* CdMgSe2 [Pmn2_1], light: 450, lifetime: 1, gap: HSE06, bands: semilocal, hole mobility: 10: a device simulation on DFT inputs (remark: with an input set by hand) mobility of holes in the cell 10.0 cm²/(V s)